First-principles data

AuCuRb2Se2 in No. 12, +2% uniaxial strain along [001], other dimensions held | DFT (r2SCAN) | strain energy: 1.804 meV atom⁻¹ | uniaxial tensile stress (negative in compression): 0.808 GPa
D022 Ga3Nb, +1.6% uniaxial strain along [001], other dimensions held | DFT (PBEsol) | strain energy: 3.282 meV atom⁻¹ | uniaxial tensile stress (negative in compression): 4.161 GPa
TeZn in No. 181, +1.2% biaxial strain in the (11-20) plane | WC | strain energy: 2.515 meV atom⁻¹ | average in-plane normal stress (+ tensile, − compressive): 1.316 GPa
NbRhSn in F-43m, -0.75% uniaxial strain along [111] | DFT (r2SCAN) | strain energy: 0.744 meV atom⁻¹ | uniaxial tensile stress (negative in compression): -1.464 GPa
ordered CoPSe0.25S0.75 in No. 146, +2.4% biaxial strain in the (10-10) plane | DFT (r2SCAN) | strain energy: 16.12 meV atom⁻¹ | average in-plane normal stress (+ tensile, − compressive): 7.592 GPa
ordered Hf0.5Zr0.5O2 in No. 31, -3% uniaxial strain along [100] | PET-OMAD-S (machine-learned potential) | strain energy: 7.727 meV atom⁻¹ | uniaxial tensile stress (negative in compression): -8.298 GPa
CdSiP2 in I-42d, -1.5% biaxial strain in the (001) plane | DFT (r2SCAN) | strain energy: 3.388 meV atom⁻¹ | average in-plane normal stress (+ tensile, − compressive): -1.680 GPa
Ge4P4Ru in No. 1, -3% biaxial strain in the (001) plane | DFT (r2SCAN) | strain energy: 25.01 meV atom⁻¹ | average in-plane normal stress (+ tensile, − compressive): -7.637 GPa
GaN3ScY in No. 156, +1.5% uniaxial strain along [1-100] | DFT (LDA) | strain energy: 1.463 meV atom⁻¹ | uniaxial tensile stress (negative in compression): 2.845 GPa
ordered Ge0.4Sn0.6 in No. 160, +4.5% biaxial strain in the (0001) plane, other dimensions held | DFT (r2SCAN) | strain energy: 43.05 meV atom⁻¹ | average in-plane normal stress (+ tensile, − compressive): 4.574 GPa
CdGa4P4Se in R3m, +1% uniaxial strain along [0001] | MACE-MPA-0 (machine-learned potential) | strain energy: 0.800 meV atom⁻¹ | uniaxial tensile stress (negative in compression): 1.150 GPa
open-framework Si (Si24), +2.25% shear strain between [010] and [001] | GFN1-xTB (tight binding) | strain energy: 0.829 meV atom⁻¹ | τ: 0.499 GPa
MgLa2TiO6 in C2/m, +1.2% uniaxial strain along [001] | DFT (r2SCAN) | strain energy: 1.485 meV atom⁻¹ | uniaxial tensile stress (negative in compression): 3.272 GPa
BeHg4Se5 in No. 82, -1% biaxial strain in the (001) plane | vdW-DF2 | strain energy: 0.726 meV atom⁻¹ | average in-plane normal stress (+ tensile, − compressive): -0.383 GPa
CGeSi2 in No. 42, -2.4% uniaxial strain along [001] | hybrid DFT (HSE06) | strain energy: 5.561 meV atom⁻¹ | uniaxial tensile stress (negative in compression): -4.481 GPa
MoN2Zn in No. 194, +1% biaxial strain in the (0001) plane, other dimensions held | SevenNet-0 (machine-learned potential) | strain energy: 4.128 meV atom⁻¹ | average in-plane normal stress (+ tensile, − compressive): 6.374 GPa
α-cristobalite O2Si, +2% biaxial strain in the (100) plane | BKS (force field) | strain energy: 1.682 meV atom⁻¹ | average in-plane normal stress (+ tensile, − compressive): 0.954 GPa
CaMo2O5 in No. 11, +1.5% biaxial strain in the (100) plane | HSE03 | strain energy: 4.766 meV atom⁻¹ | average in-plane normal stress (+ tensile, − compressive): 3.778 GPa
Mg4S4SeTeZn2 in No. 8, +4.5% shear strain between [001] and [010] | PET-OMat-S (machine-learned potential) | strain energy: 2.628 meV atom⁻¹ | τ: 0.774 GPa
Al2BInN4 in No. 111, +3% biaxial strain in the (001) plane | DFT (r2SCAN) | strain energy: 18.07 meV atom⁻¹ | average in-plane normal stress (+ tensile, − compressive): 9.235 GPa
BMg3N3 in No. 194, +0.75% biaxial strain in the (0001) plane | DFT (r2SCAN) | strain energy: 0.959 meV atom⁻¹ | average in-plane normal stress (+ tensile, − compressive): 1.631 GPa
ordered In0.5Al0.5P0.5As0.5 in No. 25, -2.4% biaxial strain in the (010) plane | MACE-MPA-0+D3(BJ) (machine-learned potential) | strain energy: 12.88 meV atom⁻¹ | average in-plane normal stress (+ tensile, − compressive): -3.603 GPa
ordered Sn0.125Si0.875 in No. 160, -2% biaxial strain in the (0001) plane | GFN1-xTB (tight binding) | strain energy: 9.255 meV atom⁻¹ | average in-plane normal stress (+ tensile, − compressive): -3.114 GPa
F6LiTlZr in No. 149, +3% biaxial strain in the (0001) plane | DFT (r2SCAN) | strain energy: 4.746 meV atom⁻¹ | average in-plane normal stress (+ tensile, − compressive): 1.441 GPa
CuLaS3Sn in No. 11, +2% biaxial strain in the (001) plane | DFT (PBEsol) | strain energy: 3.134 meV atom⁻¹ | average in-plane normal stress (+ tensile, − compressive): 1.063 GPa
ordered Sn0.1Ge0.3Si0.6 in No. 44, +3% biaxial strain in the (100) plane, other dimensions held | r2SCAN+rVV10 | strain energy: 24.43 meV atom⁻¹ | average in-plane normal stress (+ tensile, − compressive): 5.562 GPa
AsB3N2 in No. 119, -1.2% uniaxial strain along [001] | GFN1-xTB (tight binding) | strain energy: 1.598 meV atom⁻¹ | uniaxial tensile stress (negative in compression): -5.157 GPa
ordered HfS0.6SeTe0.4 in No. 156, +4.5% biaxial strain in the (0001) plane, other dimensions held | rVV10 | strain energy: 37.22 meV atom⁻¹ | average in-plane normal stress (+ tensile, − compressive): 4.772 GPa
zinc-blende BN, +2.4% uniaxial strain along [001], other dimensions held | DFT (PBEsol) | strain energy: 7.551 meV atom⁻¹ | uniaxial tensile stress (negative in compression): 18.60 GPa
As2BRb3 in No. 15, +1.8% shear strain between [001] and [010] | DFT (PBEsol) | strain energy: 0.245 meV atom⁻¹ | τ: 0.130 GPa
AlB3N4 in No. 115, +1.5% uniaxial strain along [110] | PET-OMat-S (machine-learned potential) | strain energy: 2.218 meV atom⁻¹ | uniaxial tensile stress (negative in compression): 7.053 GPa
BaMgOPo in No. 186, +3% biaxial strain in the (0001) plane | DFT (r2SCAN) | strain energy: 13.14 meV atom⁻¹ | average in-plane normal stress (+ tensile, − compressive): 2.368 GPa